| Formula | System | Functional | Remark | Result |
|---|---|---|---|---|
| ring opening of adsorbed cyclo[CCHCHCHCH] to adsorbed CHCHCHCHC on the mixed Al/Ni-terminated NiAl(110) surface | - | harmonic transition-state theory on RPBE//rev-vdW-DF2 | - | log10 k$_{fwd}$ (s⁻¹) at 200 °C 0.3; log10 k$_{fwd}$ (s⁻¹) at 300 °C 2.5; log10 k$_{fwd}$ (s⁻¹) at 400 °C 4.1; 300 °C reverse rate constant, log10(k/s⁻¹) 3.6 |
| bare Ru(0001) | reaction [CHO2]* + HfCl4 → Cl* + [CHO2]HfCl3* at a full inhibitor layer of HCOOH (bound by HCOOH → CHO2* + ½ H2; 7.6 per nm²), less one molecule per cell,, 1.57 nm² cell | r2SCAN+rVV10 | not checked against measurements | transition-state level, with the zero of energy at the separated reactants -1.80 eV; E$_{TS}$ − E$_{IS}$, with the adsorbed state as initial state (IS) 0.31 eV; reaction energy with the products still adsorbed, referenced to the separated reactants -1.82 eV |